With transition-state theory on ωB97M-V//r2SCAN+rVV10, we obtain for the reaction [C6H13S]* + HfCl4 → Cl* + [C6H13S]HfCl3 at a full inhibitor layer of hexanethiol (bound by HexSH + OH* → C6H13S* + H2O; 4.2 per nm²), less one molecule per cell, on amorphous HfO2 surface with an OH density of 6.7 nm⁻² (1.19 nm² cell, gas at 10 Pa) (remark: not checked against measurements; a lower path may exist; from a constrained structure, not a true saddle; in the adsorbed product the ligand only bridges to the surface; one patch of a glass that a learned potential made; the products lie above the transition state; the separated products may be too high; the top may be a constrained point on the way into the layer; with estimated vibrations) a base-10 logarithm of the per-site net rate in s⁻¹ at 150 °C, assuming no competing reactions of -9.4, a base-10 logarithm of the per-site net rate in s⁻¹ at 250 °C, assuming no competing reactions of -4.0 and a base-10 logarithm of the per-site net rate in s⁻¹ at 350 °C, assuming no competing reactions of -0.2. Calculations on the reaction BuNH2 → C4H11N* (in which the surface's N-Si bond parts; BuNH2 = butylamine) on a-Si3N4 slab terminated by NH2 (4.3 nm⁻²) and NH (4.3 nm⁻²) (1.16 nm² cell, gas at 10 Pa) with transition-state theory on r2SCAN+rVV10 (remark: this method missed its lab check on sticking probabilities; its edge-sharing tetrahedra may be unusually reactive; one patch of a glass that a learned potential made; other bonds change too; the product can fall back, so it assumes a further step that takes 1 s; the slab has a lower form) yield a base-10 logarithm of the per-site net rate in s⁻¹ at 150 °C, assuming no competing reactions of -3.3, a base-10 logarithm of the per-site net rate in s⁻¹ at 250 °C, assuming no competing reactions of -2.9, a base-10 logarithm of the per-site net rate in s⁻¹ at 350 °C, assuming no competing reactions of -3.4 and a base-10 logarithm of the per-site net rate in s⁻¹ at 450 °C, assuming no competing reactions of -4.9.